Calculated properties

Compound  System  Method  Remark  Result
methylated amorphous SiO2 (a model of SiOCH), with 2.8 Si-CH3 and 1.4 OH per nm²  bis(2,4-dimethylpentadienyl)ruthenium adsorbed on a full inhibitor layer of (dimethylamino)trimethylsilane (bound by SiMe3(NMe2) + H* → SiC3H9* + C2H7N; 0.7 per nm²), 1.45 nm² cell  transition-state theory on ωB97M-V//r2SCAN+rVV10  not checked against measurements; one patch of a glass that a learned potential made; the slab may have a lower form; with estimated vibrations  log10 of the rate constant for non-dissociative desorption in s⁻¹ at 150 °C 11.4; log10 of the rate constant for non-dissociative desorption in s⁻¹ at 250 °C 12.8
Si(100)-2×1:H, with a single H on every dimer atom  methoxo(methyl)bis(methylcyclopentadienyl)hafnium adsorbed, 1.18 nm² periodic slab model  transition-state theory on rev-vdW-DF2//r2SCAN+rVV10  not checked against measurements  log10 of the rate constant for non-dissociative desorption in s⁻¹ at 150 °C 12.1
clean tungsten (110) surface  Si2Cl6 adsorbed on a full inhibitor layer of butanethiol (bound by BuSH → C4H9* + S* + ½ H2; 2.7 per nm²), less one molecule per cell,, 1.48 nm² periodic slab model  transition-state theory on r2SCAN+rVV10  not checked against measurements; with estimated vibrations  log10 of the rate constant for non-dissociative desorption in s⁻¹ at 250 °C 12.6
β-Si3N4(0001) with 6.0 OH and 6.0 NH per nm², carrying the product of O-H* + MoF6 → O-MoF5* + HF  H2 adsorbed, 1.50 nm² periodic slab model  transition-state theory on optB88-vdW//r2SCAN+rVV10  not checked against measurements; the slab has a lower form  log10 of the rate constant for non-dissociative desorption in s⁻¹ at 150 °C 12.8; log10 of the rate constant for non-dissociative desorption in s⁻¹ at 250 °C 12.8; log10 of the rate constant for non-dissociative desorption in s⁻¹ at 350 °C 12.8; log10 of the rate constant for non-dissociative desorption in s⁻¹ at 450 °C 12.7
bare Ru(0001)  tetrakis(dimethylamido)hafnium adsorbed on a full inhibitor layer of acetic acid (bound by AcOH → C2H3O2* + ½ H2; 7.6 per nm²), 1.57 nm² cell  transition-state theory on optB88-vdW//r2SCAN+rVV10  not checked against measurements; with estimated vibrations  log10 of the rate constant for non-dissociative desorption in s⁻¹ at 150 °C 11.1; log10 of the rate constant for non-dissociative desorption in s⁻¹ at 250 °C 12.7
clean (100)-oriented TiN surface  bis(ethylcyclopentadienyl)ruthenium adsorbed on a full inhibitor layer of butylphosphonic acid (bound by BuPO3H2 → PC4H10O3* + ½ H2; 5.6 per nm²), less one molecule per cell,, 1.78 nm² periodic slab model  transition-state theory on r2SCAN+rVV10  not checked against measurements; with estimated vibrations  log10 of the rate constant for non-dissociative desorption in s⁻¹ at 150 °C 12.0
amorphous Al2O3 film surface with an areal OH density of 7.2/nm²  isopropoxodimethylaluminium adsorbed on a full inhibitor layer of aniline (bound by aniline + OH* → C6H6N* + H2O; 4.5 per nm²), less one molecule per cell,, 1.11 nm² periodic slab model  transition-state theory on r2SCAN+rVV10  not checked against measurements; one patch of a glass that a learned potential made; the slab has a lower form; with estimated vibrations  log10 of the rate constant for non-dissociative desorption in s⁻¹ at 150 °C 11.5
amorphous HfO2 film surface with an areal OH density of 6.7/nm²  tetrakis(ethylmethylamido)hafnium adsorbed on a full inhibitor layer of acetylacetone (enol) (bound by Hacac + OH* → C5H7O2* + H2O; 3.3 per nm²), less one molecule per cell,, 1.19 nm² periodic slab model  transition-state theory on rev-vdW-DF2//r2SCAN+rVV10  not checked against measurements; crowded by its periodic images; one patch of a glass that a learned potential made; with estimated vibrations  log10 of the rate constant for non-dissociative desorption in s⁻¹ at 150 °C 12.2